Computed values

Crystal  Symmetry  Case  Method  Remark  Result
intermetallic SrMgZnGa₂  I-4m2, tetragonal  (110) plane strained biaxially by -0.75%  PET-MAD-S 1.6 (machine-learned potential)  without LO-TO splitting  highest zone-center phonon frequency 251 cm⁻¹
Sc₃SeTe₂  Immm, orthorhombic  -  r²SCAN  -  lowest optical phonon at the zone centre (negative if imaginary) 54.65 cm⁻¹
Ga₂Al₃P₃Bi₂  Imm2, orthorhombic  -  mBEEF  -  theoretical smallest direct gap 0.612 eV
Ba₃SeTe₂  Immm, orthorhombic  -  r²SCAN  -  volume 42 Å³ per atom
intermetallic Rh₃Zn₂In  P4/mmm, tetragonal  -  PBEsol  without LO-TO splitting  highest zone-center phonon frequency 223 cm⁻¹
MgCd₂C₃N₆  C2/m, monoclinic  -  r²SCAN  -  mean lattice thermal conductivity at 300 K 6.388 W/(m K); mean lattice thermal conductivity at 300 K with a single isotope of each element 6.435 W/(m K)
CsRbH₂Se₂  P1, triclinic  -  AM05  -  energy of mixing from CsHSe and RbHSe in the P-1 structure 5.307 meV/atom
intermetallic IrAg₂CuAl₄  P3m1, trigonal  +1.6% [11-20] uniaxial strain  vdW-DF-cx  -  density of states within about 0.2 eV of the Fermi level 0.238 states/eV per atom